Simulation summary

| compound | symmetry | system | theory | remark | result |
|---|---|---|---|---|---|
| trigonal SrCa₂O₃ | P3̄m1 | at 4 GPa | r2SCAN | - | volume strain εV -3.384 % |
| MnCo5P | P4/mmm | - | HSE06 | - | net spin moment 1.7 μB/atom |
| orthorhombic Rh₂Ni₃ | Immm | -0.5% biaxial strain in the (100) plane | r2SCAN | - | lowest Γ-point phonon frequency excluding acoustic modes (imaginary reported as negative) 107.8 1/cm |
| BaSrScSbO6 | F-43m | - | vdW-DF3-opt1 | - | hole conductivity effective mass (directional harmonic mean) 1.143 m₀; shear modulus (VRH average) 98.88 GPa; Young's modulus (Voigt–Reuss–Hill average) 244.0 GPa; largest normal-mode wavenumber at the simulation cell's Brillouin-zone center 768.8 1/cm; Poisson's ratio (Voigt–Reuss–Hill average) 0.234; vL (polycrystal) 6.885 km/s |
| FeSi-type osmium monosilicide | - | - | PBEsol on HSE06 bands + SOC | - | μh (300 K, directional average) 107.5 cm² V⁻¹ s⁻¹ |
| tetragonal PbZn₂HgS₄ | I4̄2m | - | PBEsol | - | enthalpy of formation -0.5 eV/atom |
| cubic BeMg₃S₄ | P4̄3m | - | LDA | - | hole conductivity effective mass (directional harmonic mean) 0.702 m₀; shear modulus (VRH average) 25.30 GPa; Young's modulus (Voigt–Reuss–Hill average) 67.71 GPa; stiffness matrix element C11 90.55 GPa; stiffness matrix element C12 59.36 GPa; stiffness matrix element C44 35.00 GPa |
| monoclinic Y₄Te₃SeS₃ | C2 | - | PBEsol | - | calculated Eg 1.3 eV |
| tetragonal Sc₃CuNi₂ | P4/mmm | - | r2SCAN+rVV10 | - | V/N 16 A^3/atom |
| orthorhombic KCd₂InTe₂Se₂ | Fmm2 | - | HSE06 | - | V/N 35 A^3/atom |
| WRu | Pmma | - | HSE06 | doubtful: it includes the strain energy of another functional's geometry | enthalpy of formation 0.1 eV/atom |
| orthorhombic W₃Ta₈Mo | Immm | - | PET-OMAD-S (machine-learned potential) | - | V/N 17 A^3/atom |